[HSE06] rhombohedral Sc₂CI₂ (R3̄m, #166): calculated E_g = 0.78 eV
[PBEsol, at 300 K with vibrations] TiMo3B4 (Amm2): finite-temperature volume V at 300 K (DFT-PBEsol, vibrations included) = 10.20 Å3/atom
[r2SCAN] cubic Fe₃Nb₃C (Fd3̄m, #227): E_f = -0.26 eV atom⁻¹
[r²SCAN+rVV10] tetragonal indium(II) sulfide (P4₁22, #91): E_f = -0.69 eV atom⁻¹ [measured: InS (Pnnm): formation enthalpy -33 kcal/mol (298 K)]
[r2SCAN] Hf3HF11 (Ibam) (remark: without LO-TO splitting): maximum zone-center phonon frequency (no LO-TO splitting) = 1074 cm-1
[r2SCAN] orthorhombic Cr₂ThB₆ (Immm, #71): hyperbolic bandwidth = 0.00 eV, CIELAB chroma = 5, L* = 78, colour coordinate a* = 0.00, b* (yellowness/blueness) = 5, lowest principal plasma energy = 3.04 eV
[r²SCAN+rVV10] rhombohedral TaIn₂Se₂ (R3m, #160): E_f = -0.59 eV atom⁻¹
[r2SCAN] monoclinic Ag₄TeSeS₆ (Cm, #8): E_f = -0.03 eV atom⁻¹